{"formula": "SrMgPt2Al2", "sg": "P-3m1", "xc": "DFT (r2SCAN)", "real part ε1 of the complex permittivity for 633 nm light": -4.2, "imaginary part of the dielectric function at 633 nm": 15}
{"formula": "ZrRh2Zn", "sg": "Fm-3m", "xc": "DFT (r2SCAN)", "real part ε1 of the complex permittivity for 633 nm light": -4.1, "imaginary part of the dielectric function at 633 nm": 13}
{"formula": "SnInPtCa", "sg": "Amm2, no. 38", "xc": "DFT (r2SCAN)", "real part ε1 of the complex permittivity for 633 nm light": -0.74, "imaginary part of the dielectric function at 633 nm": 18}
{"formula": "MnCo2CuN", "sg": "P4/mmm", "xc": "DFT (r2SCAN)", "real part ε1 of the complex permittivity for 633 nm light": 2.3, "imaginary part of the dielectric function at 633 nm": 18}
{"formula": "ZnMgSc", "sg": "P63/mmc, no. 194", "xc": "DFT (r2SCAN)", "real part ε1 of the complex permittivity for 633 nm light": 0.93, "imaginary part of the dielectric function at 633 nm": 16}
{"formula": "NiBa3C4", "sg": "C2/m, no. 12", "xc": "DFT (r2SCAN)", "real part ε1 of the complex permittivity for 633 nm light": 1.7, "imaginary part of the dielectric function at 633 nm": 7.1}
{"formula": "SnAl3Mg2", "sg": "R-3m, no. 166", "xc": "DFT (r2SCAN)", "real part ε1 of the complex permittivity for 633 nm light": -28, "imaginary part of the dielectric function at 633 nm": 32}
{"formula": "Ni9Al2Sn", "sg": "P4/mmm", "xc": "DFT (r2SCAN)", "real part ε1 of the complex permittivity for 633 nm light": -13, "imaginary part of the dielectric function at 633 nm": 24}
{"formula": "Zr2PS", "sg": "R3m", "xc": "DFT (r2SCAN)", "real part ε1 of the complex permittivity for 633 nm light": -6.7, "imaginary part of the dielectric function at 633 nm": 20}
{"formula": "SnPd3La2Ge4", "sg": "P-4m2, no. 115", "xc": "DFT (r2SCAN)", "real part ε1 of the complex permittivity for 633 nm light": 0.83, "imaginary part of the dielectric function at 633 nm": 24}
{"formula": "Sc2ZrAu6", "sg": "C2/m", "xc": "DFT (r2SCAN)", "real part ε1 of the complex permittivity for 633 nm light": 3.2, "imaginary part of the dielectric function at 633 nm": 17}
{"formula": "Co4Cu3CaO12", "sg": "Im-3, no. 204", "xc": "r2SCAN+U", "real part ε1 of the complex permittivity for 633 nm light": 12, "imaginary part of the dielectric function at 633 nm": 5.0}